Q: What does ωB97M-V//ωB97X-D3(BJ) give for the gas-phase dissociation GaCl2(hfac)⁺ → GaCl2⁺ + hfac (hfac: hexafluoroacetylacetonato) (remark: not checked against measurements)?
A: The dissociation energy at 0 K is 2.38 eV.

Q: What does ωB97M-V//ωB97X-D3(BJ) give for the gas-phase dissociation YCp2H⁻ → YCpH + Cp⁻ (remark: not checked against measurements)?
A: The dissociation energy at 0 K is 3.07 eV.

Task: estimate the ωB97M-V//ωB97X-D3(BJ) result for the gas-phase dissociation SbCl3(PMe3)⁺ (in loosely held pieces) → SbCl2(PMe3) + Cl⁺ (remark: not checked against measurements).
Answer: dissociation energy at 0 K 8.55 eV

Task: estimate the ωB97M-V//ωB97X-D3(BJ) result for the gas-phase dissociation AlMe2(hmds)⁺ → AlMe(hmds) + CH3⁺ (hmds: bis(trimethylsilyl)amido) (remark: not checked against measurements).
Answer: dissociation energy at 0 K 5.52 eV

Task: estimate the ωB97M-V//ωB97X-D3(BJ) result for the gas-phase dissociation VEt4⁻ → VEt3 + C2H5⁻ (remark: not checked against measurements).
Answer: dissociation energy at 0 K 3.71 eV

Q: What does ωB97M-V//ωB97X-D3(BJ) give for the gas-phase dissociation In(OH)(Me-amd)2⁻ (rearranged) → In(Me-amd)2⁻ + OH (Me-amd: N,N'-dimethylacetamidinato) (remark: not checked against measurements)?
A: The dissociation energy at 0 K is 2.61 eV.

Task: estimate the ωB97M-V//ωB97X-D3(BJ) result for the gas-phase dissociation Y(OH)(OiPr)2⁺ → Y(OH)(OiPr) + OiPr⁺ (rearranged) (remark: not checked against measurements).
Answer: dissociation energy at 0 K 1.90 eV

Task: estimate the ωB97M-V//ωB97X-D3(BJ) result for the gas-phase dissociation BH2(SMe)⁺ → BH2 + SMe⁺ (rearranged) (remark: not checked against measurements).
Answer: dissociation energy at 0 K 2.99 eV

Q: What does ωB97M-V//ωB97X-D3(BJ) give for the gas-phase dissociation GaCl2(hmds)⁻ → GaCl(hmds)⁻ + Cl (hmds: bis(trimethylsilyl)amido) (remark: not checked against measurements)?
A: The dissociation energy at 0 K is 3.09 eV.

Task: estimate the ωB97M-V//ωB97X-D3(BJ) result for the gas-phase dissociation Ru(vtms)(CO)4⁺ → Ru(vtms)(CO)3⁺ + CO (vtms: vinyltrimethylsilane) (remark: not checked against measurements; far from the other functionals).
Answer: dissociation energy at 0 K 0.86 eV

Q: What does ωB97M-V//ωB97X-D3(BJ) give for the gas-phase dissociation Cr(CO)4(SMe2)⁺ → Cr(CO)4 + Me2S⁺ (remark: not checked against measurements; far from the other functionals; the double hybrid and the other functionals disagree; a ground state's spin is unsure)?
A: The dissociation energy at 0 K is 3.34 eV.

Task: estimate the ωB97M-V//ωB97X-D3(BJ) result for the gas-phase dissociation Hf(NHtBu)(OMe)3⁻ → Hf(OMe)3 + NHtBu⁻ (remark: not checked against measurements; the ion is at best metastable).
Answer: dissociation energy at 0 K 2.94 eV

Q: What does ωB97M-V//ωB97X-D3(BJ) give for the gas-phase dissociation Se(NH2)(NEt2)⁺ → Se(NEt2) + NH2⁺ (remark: not checked against measurements; the ion is at best metastable)?
A: The dissociation energy at 0 K is 6.06 eV.

Task: estimate the ωB97M-V//ωB97X-D3(BJ) result for the gas-phase dissociation TeH(hmds)⁻ → Te(hmds) + H⁻ (hmds: bis(trimethylsilyl)amido) (remark: not checked against measurements).
Answer: dissociation energy at 0 K 2.78 eV

Task: estimate the ωB97M-V//ωB97X-D3(BJ) result for the gas-phase dissociation SbCl3(SMe2)⁺ (in loosely held pieces) → SbCl2(SMe2)⁺ + Cl (remark: not checked against measurements).
Answer: dissociation energy at 0 K 1.40 eV

Q: What does ωB97M-V//ωB97X-D3(BJ) give for the gas-phase dissociation BMe(NMe2)⁺ → BMe + NMe2⁺ (rearranged) (remark: not checked against measurements)?
A: The dissociation energy at 0 K is 4.24 eV.